Computed values

At the rev-vdW-DF2 on r2SCAN+rVV10 geometries level, the reaction Se-Se + H2O → Se-OH + H-Se of one molecule with one Se-Se bond in amorphous As2Se3 (at one 2.36 Å bond picked as typical, with the attacked Se bonded to 1 Se and 1 As, and the leaving Se to 1 Se and 1 As at an angle of 108° to the bond) (remark: barely checked against measurements; a learned potential made the glass; probably about 0.2 eV too low, to judge by coupled cluster on molecules; the highest of 2 saddles) shows a relative TS energy ΔETS (w.r.t. the gas-phase reactant and guest-free glass) of 1.94 eV and a reaction barrier measured from the molecule's most stable state beside the bond of 2.30 eV.
According to r2SCAN+rVV10, the reaction Nb-O + HF → Nb-F + H-O of one molecule with one Nb-O bond in non-crystalline Nb₂O₅ (at one 1.9 Å bond picked as typical, with the attacked Nb bonded to 6 O, and the leaving O to 3 Nb at angles of 106° and 131° to the bond) (remark: barely checked against measurements; a learned potential made the glass; probably about 0.2 eV too low, to judge by coupled cluster on molecules; the search is unsure in glasses with a metal; the attacked bond doesn't fully break) has a relative TS energy ΔETS (w.r.t. the gas-phase reactant and guest-free glass) of 0.11 eV.
At the rev-vdW-DF2//r2SCAN+rVV10 level, the etch step (*O)SiF3 + HCl(g) → *OH + SiClF3(g) (HCl breaking the last Si-O back bond; once the site has reacted with 2 HF) on (101) α-cristobalite SiO₂ bearing 4.9 NH₂ groups per nm² (1.63 nm² cell) (remark: r2SCAN+rVV10 missed its lab check on barriers; a higher saddle may lie on the way; the surface is metastable, as it has a lower form) shows a saddle-point energy relative to the separated-reactant asymptote of 0.87 eV and an E(TS) − E(adsorbed products) of 0.64 eV.
According to rev-vdW-DF2 on r2SCAN+rVV10 geometries, the reaction Hf-O + HBr → Hf-Br + H-O of one molecule with one Hf-O bond in non-crystalline Hf₂Si₂O₅N₂ (at one 2.02 Å bond picked for a low transition state, with the attacked Hf bonded to 3 O and 2 N, and the leaving O to 1 Si and 1 Hf at an angle of 104° to the bond) (remark: barely checked against measurements; a learned potential made the glass; probably about 0.2 eV too low, to judge by coupled cluster on molecules; the search is unsure in glasses with a metal; the attacked bond doesn't fully break) has a relative TS energy ΔETS (w.r.t. the gas-phase reactant and guest-free glass) of 0.68 eV and a reaction barrier measured from the molecule's most stable state beside the bond of 0.14 eV.
At the rev-vdW-DF2//r2SCAN+rVV10 level, the etch step (*Si)(*SiH)2Si• + FNO(g) → (*Si)(*SiH)2SiF + NO(g) (the dangling bond taking F from FNO) on H-terminated Si(110) (one H per surface Si atom) (1.25 nm² cell) (remark: r2SCAN+rVV10 missed its lab check on barriers; other bonds change too; semilocal DFT tends to lower or remove radicals' barriers) shows a saddle-point energy relative to the separated-reactant asymptote of -1.10 eV.
According to PBE0-D3(BJ) on r2SCAN+rVV10 geometries, the reaction Si-CH3 + H2S → Si-SH + CH4 of one molecule with one Si-CH3 bond in OSG (SiCOH) with one methyl group per three Si atoms (modeled as Si₃₀C₁₀O₅₅H₃₀) (at one 1.84 Å bond picked as typical, with the attacked Si bonded to 3 O and 1 C, and the leaving C to 3 H and 1 Si at angles of 107°, 113° and 114° to the bond) (remark: barely checked against measurements; the glass is a bond-switching model; probably about 0.2 eV too low, to judge by coupled cluster on molecules) has a relative TS energy ΔETS (w.r.t. the gas-phase reactant and guest-free glass) of 2.27 eV and a reaction barrier measured from the molecule's most stable state beside the bond of 2.72 eV.
According to r2SCAN on r2SCAN+rVV10 geometries, the reaction Si-O + NH3 → Si-NH2 + H-O of one molecule with one Si-O bond in non-crystalline La₂Si₂O₇ (mean over 2 typical bonds) (remark: barely checked against measurements; a learned potential made the glass; probably about 0.2 eV too low, to judge by coupled cluster on molecules; the search is unsure in glasses with a metal; at some sites the attacked bond doesn't fully break; a higher saddle may lie on the way; at some sites it includes a lasting rearrangement of the glass) has a relative TS energy ΔETS (w.r.t. the gas-phase reactant and guest-free glass) of 2.42 eV.
At the r2SCAN+rVV10 level, the reaction S-S + CH3OH → S-OCH3 + H-S of one molecule with one S-S bond in non-crystalline GeS₂ (mean over 3 typical bonds) (remark: barely checked against measurements; a learned potential made the glass; probably about 0.2 eV too low, to judge by coupled cluster on molecules) shows a relative TS energy ΔETS (w.r.t. the gas-phase reactant and guest-free glass) of 2.50 eV and a reaction barrier measured from the molecule's most stable state beside the bond of 2.89 eV.
At the PBE0-D3(BJ) on r2SCAN+rVV10 geometries level, the reaction Si-CH3 + HBr → Si-Br + CH4 of one molecule with one Si-CH3 bond in amorphous SiC:H with a hydrogen content of 42 at.% (simulation cell Si₄₀C₄₄H₆₀) (mean over 3 typical bonds) (remark: barely checked against measurements; the glass is a bond-switching model; probably about 0.2 eV too low, to judge by coupled cluster on molecules) shows a relative TS energy ΔETS (w.r.t. the gas-phase reactant and guest-free glass) of 1.43 eV and a reaction barrier measured from the molecule's most stable state beside the bond of 1.43 eV.